First-principles data

formula; space group; case; functional; atomic volume [Å^3/atom]
Ag3CuSn2; Immm; -; PBE; 20.5
scandium monogermanide; Cmcm, No. 63; (100) plane strained biaxially by +1%; MACE-MPA-0 (machine-learned potential); 19.5